Calculated properties

At the r2SCAN, from the optical spectrum level, Zr5Si3N [P6_3/mcm] (wavelength: 920, thickness: 10) shows a Drude plasma frequency of 2.67 eV.
At the r2SCAN, from the optical spectrum level, Ta2Cr2C3 [C2/m] shows a Drude plasma frequency of 2.46 eV.
According to r2SCAN, from the optical spectrum, CrV2Te4 [Cm] has a Drude plasma frequency of 1.55 eV.
At the r2SCAN, from the optical spectrum level, RbB6 [Pm-3m] shows a Drude plasma frequency of 4.31 eV.
According to r2SCAN, from the optical spectrum, ScTiN2 [R-3m] (wavelength: 633, thickness: 10) has a Drude plasma frequency of 5.74 eV.
According to r2SCAN, from the optical spectrum, ThCo2Ga3 [P6/mmm] has a Drude plasma frequency of 4.33 eV.
At the r2SCAN, from the optical spectrum level, YTaB4 [Pbam] shows a Drude plasma frequency of 2.18 eV.
At the r2SCAN, from the optical spectrum level, Sm2Co3Ga9 [Cmcm] shows a Drude plasma frequency of 2.81 eV.
According to r2SCAN, from the optical spectrum, CoCuAl3 [P3m1] (wavelength: 633, thickness: 10) has a Drude plasma frequency of 4.74 eV.
According to r2SCAN, from the optical spectrum, La3AlC3 [Pmma] has a Drude plasma frequency of 2.55 eV.
According to r2SCAN+rVV10, from the optical spectrum, ThHf4N6 [Cmcm] has a Drude plasma frequency of 3.68 eV.
According to r2SCAN, from the optical spectrum, Pd6Ag3Ge [P2_1/m] has a Drude plasma frequency of 4.13 eV.
According to r2SCAN, from the optical spectrum, Ca3Ru2O7 [Cmc2_1] has a Drude plasma frequency of 1.43 eV.
At the r2SCAN+rVV10, from the optical spectrum level, La2Sn3Bi3 [Pmmm] shows a Drude plasma frequency of 6.23 eV.
According to r2SCAN, from the optical spectrum, Hf5Sn2 [Cmcm] has a Drude plasma frequency of 2.96 eV.
According to r2SCAN, from the optical spectrum, Y5Co2Au [I4/mcm] has a Drude plasma frequency of 1.40 eV.
At the r2SCAN, from the optical spectrum level, Ti2Mn3Ge [P6_3/mmc] shows a Drude plasma frequency of 2.24 eV.
At the PBEsol, from the optical spectrum level, SrHf3N4 [P6_3/mmc] (wavelength: 633, thickness: 10) shows a Drude plasma frequency of 4.72 eV.
According to r2SCAN, from the optical spectrum, Fe7Co [Im-3m] has a Drude plasma frequency of 6.22 eV.
According to r2SCAN, from the optical spectrum, Sc6S5 [C2/m] has a Drude plasma frequency of 2.43 eV.
At the r2SCAN, from the optical spectrum level, Fe2Co3Ga [P-3m1] shows a Drude plasma frequency of 5.50 eV.
According to r2SCAN, from the optical spectrum, Sr3Al8 [Immm] has a Drude plasma frequency of 3.69 eV.
At the r2SCAN+rVV10, from the optical spectrum level, Ta8W [I4/mmm] shows a Drude plasma frequency of 6.95 eV.
At the r2SCAN, from the optical spectrum level, Ta3In [P4/mmm] shows a Drude plasma frequency of 3.94 eV.